Computed values

Q: What does r2SCAN shifted to the HSE06 gap give for KCd₂RhF₈ (P2/m, #10)?
A: The index of refraction at 589 nm along a principal axis tilted 13° from a is 1.58, the b-axis refractive index at 589 nm is 1.60 and the n(589 nm) at 12° from c is 1.62.

Task: estimate the r2SCAN shifted to the HSE06 gap result for ZnSe (R3m).
Answer: refractive index perpendicular to the c axis at 589 nm 2.62 and refractive index n_c at 589 nm 2.63
In experiments on ZnSe (F-43m), the refractive index is 2.62 (average index) and the refractive index is 2.4 (mean value).